the Bethe-Salpeter equation (on r²SCAN's bands, from G0W0's gap) gives rhombohedral LuSbO3 in #148 (gap: G0W0) a calculated first bright exciton energy (based on the G0W0 gap) of 4.97 eV.

In experiments on ZnIn2S4 (R3m), the band gap is 2.86 eV (300 K, direct, allowed, optical). DFT-HSE06 gives 3R-ZnIn2S4 a calculated band gap of 1.02 eV.

r²SCAN+rVV10 gives hexagonal Ra2Pt2I in #194 a theoretical density of 9.18 g/cm³, an E_hull (compound itself excluded from the hull) of -20 meV/atom, a cohesive energy E_c of 4.57 eV atom⁻¹ and a DOS at the Fermi level of 0.60 per eV per atom.

DFT-r2SCAN predicts that SrPdS2 in Cmcm has a formation energy from the elements of -1.38 eV atom⁻¹.

the Wannier-Mott model (on r²SCAN's masses and permittivity) gives monoclinic CuZn4Te4Br in #8 a Wannier-Mott exciton radius of 38.2 Å and a Wannier-Mott exciton binding energy of 0.026 eV.

r²SCAN+rVV10 gives cubic K2TlAsS3 in #198 a formation energy from the elements of -0.87 eV atom⁻¹.

DFT-r2SCAN gives monoclinic W2O3N2 in #13 a cell volume per atom of 13.3 A^3/atom.

DFT-HSE06 gives orthorhombic BaCaCdBiAs in #36 a formation energy from the elements of -0.98 eV atom⁻¹.

r²SCAN+rVV10 gives PbReO4I in R3 a theoretical density of 5.54 g/cm³, an E_hull (compound itself excluded from the hull) of 64 meV/atom and a cohesive energy E_c of 4.89 eV atom⁻¹.

DFT-r2SCAN predicts that hexagonal LiZnGe in #187 has a photon-energy span of the hyperbolic band of 0.00 eV, a CIE 1976 a,b chroma of 4, a L* value of 76, a CIELAB red–green component of 1, a CIELAB b* of -3 and a smallest principal value of ħω_p of 2.58 eV.

DFT-r2SCAN predicts that cubic HfMo2Al in #225 has a formation energy from the elements of 0.09 eV atom⁻¹.

DFT-r2SCAN gives rhombohedral Tl6WO12 in #148 a cell volume per atom of 13.6 A^3/atom.

DFT-r2SCAN gives NaAl(PO4)F in C2/c a net magnetic moment μ of 0.00 μB/atom.

r²SCAN with independent particles and r²SCAN's gap, where absorption reaches 1 per μm gives RbAg2HS2 in I4mm (remark: by direct transitions alone, 0.22 eV above the indirect gap) an absorption onset (α = 1 μm⁻¹) of 1.55 eV.

DFT-PBEsol gives AuNbS2 in P63/mmc a net magnetic moment μ of 0.00 μB/atom.

r²SCAN+rVV10 gives monoclinic NaLiGa2Te4 in #15 a calculated minimum direct band gap of 1.43 eV.